Calculated properties

MACE-MPA-0 (machine-learned potential) gives the (100) surface of YPt2Cu (I4/mmm) (8.2 Å film) a specific surface energy of 1.32 J m⁻².
PET-OMAD-S (machine-learned potential) predicts that KAgInCl₆ (C2, monoclinic) has an average volume per atom of 28.7 Å^3/atom.
rVV10 gives a Mg-on-Be substitution in CsBeCuS₂ (Cmme, orthorhombic) (1-in-8 replacement) (remark: doubtful: it includes the strain energy of another functional's geometry) a substitution energy E_sub of -0.75 eV.
HISS predicts that the (110) facet of copper(II) molybdate (CuMoO₄) (Cmcm, orthorhombic) (9.6 Å slab) (remark: doubtful: the cells may be in different spin or electronic states, so their differences needn't come from the stated change) has a max. atomic spin moment m_s of 0.742 μB.
HSE06 hybrid DFT gives Ir₂PdSn₄(101̄1) surface (R3̄m, rhombohedral) (10.8 Å slab) a DOS near E_F (about ±0.2 eV) of 0.443 states/eV per atom.
DFT (PBEsol) predicts that Zn₃SeTe₂(101̄0) surface (P6₃mc, hexagonal) (3.6 Å slab) has a specific surface energy of 0.26 J m⁻².
HSE06 hybrid DFT gives Ra₂Sn(111) surface (Fm3̄m, cubic) (9.8 Å slab) (remark: doubtful: this k-mesh is coarse for a metal) an E_vac − E_CBM of 1.99 eV.
r2SCAN meta-GGA gives an Ag-on-Cd substitution in CdGePAs (Cc, monoclinic) (25% Ag doping) a lattice parameter a of 8.315 Å, a b lattice parameter of 8.290 Å, a lattice constant c of 6.805 Å, a mean distance between the dopant and its 4 nearest neighbours of 2.524 Å and a change in average atomic volume of -1.407 %.